Calculated properties

Compound  Space group  Case  lab value  Method  Result
Cs₃InV₂O₈ (011̄2) surface  No. 164  -  -  r²SCAN  surface formation energy 0.37 J m-2
RbAuH₃  No. 139  -  -  r2SCAN+rVV10  E_form -0.24 eV per atom
CsCu3O2  P-3m1  temperature: 600, bands: hse06, carriers: holes, doping: 19  -  AMSET without the carriers' screening of phonons (r2SCAN's bands fitted to HSE06's, with spin-orbit coupling)  AMSET hole drift mobility at T = 600 K 2 cm²/Vs; AMSET hole mobility along the second-best axis at 600 K 3 cm²/Vs; polar optical phonon (POP) fraction of intrinsic hole scattering at 600 K 99 %; intrinsic hole–polar-phonon scattering rate at 600 K 786.7 per ps; AMSET-calculated mobility at 600 K for a hole concentration of 10¹⁹ cm⁻³ 2 cm²/Vs; electrical conductivity σ computed with AMSET for 10¹⁹ cm⁻³ hole doping at 600 K 3 S/cm
MgMo₂O₆  No. 136  -  -  r²SCAN  E_form -2.31 eV per atom
Pt₂TiO₆  No. 62  -  -  r2SCAN+U  mass density 8.49 g/cm³; formation energy with respect to competing phases 64 meV per atom
ScGaO₃  No. 119  -  -  r²SCAN  bulk modulus B 187 GPa
Cs2BaCdBi2  Pmc21  -  -  r2SCAN+rVV10  magnetic moment 0.00 μ_B/atom
Y₃Al₅Si (303̄2) surface  No. 189  -  -  GGA-PBEsol  surface formation energy 1.34 J m-2
ZrNbO₃N  No. 4  -  -  HSE  static k value 22.4
RbSnGe₂As₃  No. 62  temperature: 300, bands: hse06, carriers: holes, doping: 19  -  AMSET without the carriers' screening of phonons (r2SCAN's bands fitted to HSE06's, with spin-orbit coupling)  thermoelectric power from AMSET for 10¹⁹ holes/cm³ at room temperature 369 μV/K; p-type PF_max (AMSET, 300 K) 5.1 μW/(cm K²); peak thermoelectric power factor (PF) for holes along the most favorable axis calculated with AMSET at room temperature 9.8 μW/(cm K²); best-to-worst-axis S²σ ratio at room temperature from AMSET, at the hole concentration that maximises the best-axis S²σ 5.1; figure of merit zT at room temperature and optimal hole doping, using an assumed value of κ_l 0.13
antifluorite disodium oxide  -  temperature: 300, grain: 20, mass of: Na, mass: 6.9  -  Boltzmann equation in the hybrid HSE06, with Na's mass set to 6.9  average lattice thermal conductivity at room temperature from the Boltzmann transport equation (HSE06, mass of one element changed) 10.89 W/(m K); κ_L along the highest-κ_L direction with one element's mass modified (BTE, HSE06, 300 K) 10.89 W/(m K); smallest principal value of the HSE06 BTE lattice thermal conductivity tensor at room temperature with the mass of one element artificially altered 10.89 W/(m K); phonon thermal conductivity anisotropy (highest/lowest direction) at room temperature from the Boltzmann equation in HSE06, with mass substitution on one element 1.00; average isotopically pure lattice thermal conductivity at room temperature (BTE, HSE06, atomic mass of one element changed) 10.90 W/(m K); mean frequency-normalised phonon broadening at room temperature from HSE06 Boltzmann transport with one element's atomic mass artificially changed 3.54 %
Cu₆Zn₆Ge  No. 139  -  -  r²SCAN  magnetic moment 0.00 μ_B/atom
MgZrSb  No. 139  -  -  the Boltzmann equation for a metal (on r2SCAN's electron-phonon coupling, with PBEsol's spin-orbit correction)  electronic mean free path ℓ at room temperature from r²SCAN, with any spin–orbit coupling correction included 9.2 nm; resistivity due to phonon scattering at room temperature, calculated with the r2SCAN functional and any correction for spin-orbit interaction 18.73 μΩ cm; ρ(300 K) for 8 nm × 8 nm wire (r2SCAN, SOC-corrected where applicable) 27.6 μΩ cm; r2SCAN Drude scattering time τ of electrons at room temperature, including any SOC correction 13.9 fs; maximum-to-minimum directional resistivity ratio 20.51; phonon contribution to the resistivity at room temperature along the best-conducting axis 12.79 μΩ cm
ZnBeO₂  No. 122  temperature: 300  -  r²SCAN  largest eigenvalue of κ_lat (r2SCAN, phonon BTE, T = 300 K) 28.39 W/(m K); mean κ_lat at room temperature with no phonon–isotope scattering (r2SCAN phonon BTE) 28.28 W/(m K); proportion of heat-carrying phonon scattering due to four-phonon interactions in an r2SCAN BTE calculation at room temperature 4.3 %; Λ at κ_cum/κ_L = 0.5 (r2SCAN phonon BTE, 300 K) 165.3 nm; aa component of the lattice thermal conductivity tensor at room temperature (BTE with r2SCAN force constants) 28.39 W/(m K); BTE-calculated b-direction phonon thermal conductivity κ_ph at room temperature in r2SCAN 28.39 W/(m K)
Bi2Ti2O7  Cc  -  -  r2SCANh  E_form -2.41 eV per atom
Pt₃Bi₂Sb  No. 63  -  -  r2SCAN+rVV10  E_form -0.32 eV per atom
θ-aluminum oxide  No. 12  temperature: 300  Al2O3 (corundum, R-3c): thermal conductivity 0.3 W/(cm K) (in the basal plane, 298 K)  r²SCAN  largest eigenvalue of κ_lat (r2SCAN, phonon BTE, T = 300 K) 49.69 W/(m K); mean κ_lat at room temperature with no phonon–isotope scattering (r2SCAN phonon BTE) 37.94 W/(m K); proportion of heat-carrying phonon scattering due to four-phonon interactions in an r2SCAN BTE calculation at room temperature 3.3 %; Λ at κ_cum/κ_L = 0.5 (r2SCAN phonon BTE, 300 K) 51.5 nm; aa component of the lattice thermal conductivity tensor at room temperature (BTE with r2SCAN force constants) 28.24 W/(m K); BTE-calculated b-direction phonon thermal conductivity κ_ph at room temperature in r2SCAN 49.69 W/(m K)
AgScTe₂  No. 156  -  -  HSE  calculated VBM–CBM gap 1.30 eV
CuPdO₂  No. 47  -  -  HSE  E_form -0.61 eV per atom
Sr₂Rh (100) surface  No. 140  -  -  r²SCAN  vacuum work function 2.39 eV
ordered W₀.₅Mo₀.₅O₃  No. 7  -  -  r2SCAN+U, at 0 K, by one route  spontaneous polarization 81.5 μC/cm2
PbNd₂S₄  No. 122  wavelength: 193  -  HSE06 with independent particles  linear absorption coefficient at a wavelength of 193 nm from HSE06 hybrid-functional bands 157.01 per μm; independent-particle optical dielectric constant from the HSE06 band structure 8.00; constringence from HSE06 hybrid-functional bands 9.7
GaIrTeO₆  No. 102  temperature: 300  -  Boltzmann equation in r2SCAN  mean phonon Γ/ω at room temperature (r2SCAN BTE) 0.90 %; Wigner coherence term as a fraction of the total lattice thermal conductivity at room temperature (r2SCAN, Boltzmann transport) 1.51 %
Cs2Rb3SnP3  P21/c  -  -  r2SCAN+rVV10  magnetic moment 0.00 μ_B/atom